DFT results

Within r2SCAN, lithium zinc germanate (Li₂ZnGeO₄) (space group Pmn2₁) is found to have a volume of 11 Å³/atom.

A neutral Ga-on-Sc antisite (next to 4 Cu, 1 Ga, 3 Ru and 6 Sc) in Sc₄RuCu₂Ga (space group R-3m) (32-atom cell, from the pure elements) was studied in PBEsol, where its defect formation energy equals 0.5 eV.

ordered Cs₀.₅Rb₀.₅CaBi (space group P4mm) was studied in r2SCAN, where its incompressibility equals 17 GPa.

Within TM, the YHfSb (100) surface (space group P4/nmm) (8.5 Å film) is found to have a N(E) within ~0.2 eV of EF of 1.149 states/eV per atom.

Within HSE06+D3(BJ), a free-standing 2D crystal of Sb₂Te₅ (space group C2/m) (2 layers) is found to have an E_vac − E_CBM of 4.3 eV.

Within PBEsol, a (001) thin film of CaCrO₃ (about 8 Å thick, with Se for the outermost O) is found to have a mean NN distance of 2.026 angstrom, a z_max − z_min of the atomic positions of 9.207 angstrom and a nearest-neighbour distance from a substitution site to the rest of the slab of 2.492 angstrom.

ordered Ba₀.₂₅Sr₀.₇₅S (space group P4/mmm) was studied in HSE06, where its calculated largest spacing between adjacent energy levels near the Fermi level equals 3.301 eV and its calculated HOMO-LUMO gap equals 3.301 eV.

A neutral Ni-site vacancy in Sc₂IrNi₃ (space group R-3m) (24-atom cell) was studied in rMS-RPBEl, where its N(E) within ~0.4 eV of EF equals 0.881 states/eV per atom.